First-principles data

Formula & Space group & Case & Method & Remark & Energy difference ΔE with respect to the P4/mmm phase [meV atom⁻¹] \\
\hline
ordered BaZr0.5Ti0.5O3 & P4/mmm & initial symmetry Pmm2 & DFT-PBE & - & -0.02 \\
NaBiS2 & R-3m & - & DFT-PBEsol & doubtful: it includes the strain energy of another functional's geometry & -88.90 \\
TiSnSr2O6 & I4/m & - & DFT-r2SCAN & - & -17.48 \\
PbSrHf2O6 & Fm-3m & - & DFT-r2SCAN & doubtful: it includes the strain energy of another functional's geometry & -1.08 \\
Sr2ZrTiO6 & I4/m & - & MACE-MPA-0 (machine-learned potential) & - & -32.33 \\
CuLiH2 & I-42d & - & DFT-PBE & - & -85.19 \\
PbNa & R-3m & - & DFT-PBE & doubtful: it includes the strain energy of another functional's geometry & 47.92 \\
ordered CaZr0.5Hf0.5O3 & R3m & - & SCAN & doubtful: it includes the strain energy of another functional's geometry & -38.72 \\
CdHgSe2 & R3m & - & SevenNet-l3i5 (machine-learned potential) & - & -153.7 \\
BiSb & Fm-3m & - & WC & doubtful: it includes the strain energy of another functional's geometry & -18.88 \\
TaInSr2O6 & Fm-3m & - & SevenNet-0+D3(BJ) (machine-learned potential) & - & -50.09 \\
BiNaTe2 & R-3m & - & MACE-MPA-0 (machine-learned potential) & - & -123.4 \\
MgZnO2 & P3m1 & - & PET-OMAD-S+D3(BJ) (machine-learned potential) & - & 55.58 \\
TiNbO4 & P2_1/c & - & PBE+U & doubtful: it includes the strain energy of another functional's geometry & -178.9 \\
ZnAg & R-3m & - & WC & doubtful: it includes the strain energy of another functional's geometry & 17.97 \\
ordered Al0.5In0.5 & R-3m & - & DFT-PBE & doubtful & 17.01 \\
WTi & Pm-3m & - & MACE-MPA-0 (machine-learned potential) & - & -80.36 \\
Ti2BiNaO6 & R3 & - & MACE-MPA-0 (machine-learned potential) & - & -54.29 \\
TaPb2ScO6 & P4/mmm & Pmmm initial structure & DFT-PBEsol & - & 0.00 \\
Pb2ZrNbO6 & R3m & - & LAK & doubtful: it includes the strain energy of another functional's geometry & -11.77 \\
CuNi & Pm-3m & - & revPBE & doubtful: it includes the strain energy of another functional's geometry & 19.17 \\
ordered PbZr0.5Ti0.5O3 & P4/mmm & Cmmm starting structure & AM05 & - & 0.00 \\
TiSnPb2O6 & Fm-3m & - & PBEsol+U & doubtful: it includes the strain energy of another functional's geometry & -17.59 \\
InLiO2 & R-3m & - & TPSS & doubtful: it includes the strain energy of another functional's geometry & -250.8 \\
Ba2SnTiO6 & P4/mmm & started as Pmmm & SevenNet-l3i5+D3(BJ) (machine-learned potential) & - & 0.00 \\
β-BiAgSe2 & - & - & WC & doubtful: it includes the strain energy of another functional's geometry & -97.69 \\
ordered CaZr0.5Ti0.5O3 & Amm2 & - & SevenNet-l3i5 (machine-learned potential) & doubtful: it relaxed to a cell whose proportions differ from the given one's by over 8% & -59.09 \\
ordered BaZr0.5Hf0.5O3 & Fm-3m & - & SCAN & doubtful: it includes the strain energy of another functional's geometry & -1.28 \\
ordered Mg0.75Zn0.25O & Pm-3m & - & DFT-PBEsol & - & -2.51 \\
InCu & P4/mmm & Cmmm starting structure & DFT (LDA) & doubtful: it includes the strain energy of another functional's geometry & -2.48 \\
Pb2SnHfO6 & P4mm & - & SevenNet-0 (machine-learned potential) & - & -22.81 \\
WMo & R-3m & - & MACE-MPA-0 (machine-learned potential) & - & 391.7 \\